{"formula": "rutile molybdenum dioxide", "xc": "r²SCAN+U", "reflectance (λ = 450 nm) [%]": 9, "reflectance (λ = 550 nm) [%]": 12, "reflectance (λ = 633 nm) [%]": 24, "reflectance (λ = 650 nm) [%]": 28}
{"formula": "Ta6IrSb", "sg": "Pm-3", "xc": "r²SCAN", "reflectance (λ = 450 nm) [%]": 56, "reflectance (λ = 550 nm) [%]": 63, "reflectance (λ = 633 nm) [%]": 65, "reflectance (λ = 650 nm) [%]": 64}
{"formula": "Mg4Rh5Ga", "sg": "P4/mmm", "xc": "r²SCAN", "reflectance (λ = 450 nm) [%]": 50, "reflectance (λ = 550 nm) [%]": 53, "reflectance (λ = 633 nm) [%]": 54, "reflectance (λ = 650 nm) [%]": 55}
{"formula": "YZr2Ni9", "sg": "P4/mmm", "xc": "r²SCAN", "reflectance (λ = 450 nm) [%]": 60, "reflectance (λ = 550 nm) [%]": 63, "reflectance (λ = 633 nm) [%]": 64, "reflectance (λ = 650 nm) [%]": 63}
{"formula": "Sr2Ru2Ge2C", "sg": "C2/m, no. 12", "xc": "r²SCAN", "reflectance (λ = 450 nm) [%]": 42, "reflectance (λ = 550 nm) [%]": 41, "reflectance (λ = 633 nm) [%]": 43, "reflectance (λ = 650 nm) [%]": 43}
{"formula": "RuPt4", "sg": "R-3m", "xc": "r²SCAN", "reflectance (λ = 450 nm) [%]": 74, "reflectance (λ = 550 nm) [%]": 78, "reflectance (λ = 633 nm) [%]": 79, "reflectance (λ = 650 nm) [%]": 80}
{"formula": "Sr3Mn2GaO9", "sg": "P-3m1, no. 164", "xc": "r²SCAN+U", "reflectance (λ = 450 nm) [%]": 25, "reflectance (λ = 550 nm) [%]": 24, "reflectance (λ = 633 nm) [%]": 21, "reflectance (λ = 650 nm) [%]": 20}
{"formula": "TaRuCu2", "sg": "I4/mmm, no. 139", "xc": "r²SCAN", "reflectance (λ = 450 nm) [%]": 60, "reflectance (λ = 550 nm) [%]": 57, "reflectance (λ = 633 nm) [%]": 54, "reflectance (λ = 650 nm) [%]": 54}
{"formula": "ZrRh", "sg": "Pm-3m, no. 221", "xc": "r²SCAN", "reflectance (λ = 450 nm) [%]": 34, "reflectance (λ = 550 nm) [%]": 37, "reflectance (λ = 633 nm) [%]": 47, "reflectance (λ = 650 nm) [%]": 49}
{"formula": "Y4Pd12Si", "sg": "Im-3m, no. 229", "xc": "r²SCAN", "reflectance (λ = 450 nm) [%]": 55, "reflectance (λ = 550 nm) [%]": 54, "reflectance (λ = 633 nm) [%]": 52, "reflectance (λ = 650 nm) [%]": 51}
{"formula": "Sr3Rh7Si2", "sg": "R-3m, no. 166", "xc": "r²SCAN", "reflectance (λ = 450 nm) [%]": 50, "reflectance (λ = 550 nm) [%]": 60, "reflectance (λ = 633 nm) [%]": 64, "reflectance (λ = 650 nm) [%]": 65}
{"formula": "La2Ni4In3", "sg": "Cmce", "xc": "r²SCAN", "reflectance (λ = 450 nm) [%]": 49, "reflectance (λ = 550 nm) [%]": 49, "reflectance (λ = 633 nm) [%]": 50, "reflectance (λ = 650 nm) [%]": 50}
{"formula": "LaCu2", "sg": "P6/mmm, no. 191", "xc": "r²SCAN", "reflectance (λ = 450 nm) [%]": 45, "reflectance (λ = 550 nm) [%]": 56, "reflectance (λ = 633 nm) [%]": 78, "reflectance (λ = 650 nm) [%]": 79}
{"formula": "La4Ag3In", "sg": "R-3m, no. 166", "xc": "r²SCAN", "reflectance (λ = 450 nm) [%]": 49, "reflectance (λ = 550 nm) [%]": 54, "reflectance (λ = 633 nm) [%]": 52, "reflectance (λ = 650 nm) [%]": 53}
{"formula": "LaRhHg", "sg": "Cmcm", "xc": "r²SCAN", "reflectance (λ = 450 nm) [%]": 48, "reflectance (λ = 550 nm) [%]": 52, "reflectance (λ = 633 nm) [%]": 56, "reflectance (λ = 650 nm) [%]": 56}
{"formula": "BaNi2Al3", "sg": "Cmcm, no. 63", "xc": "r²SCAN", "reflectance (λ = 450 nm) [%]": 48, "reflectance (λ = 550 nm) [%]": 48, "reflectance (λ = 633 nm) [%]": 49, "reflectance (λ = 650 nm) [%]": 49}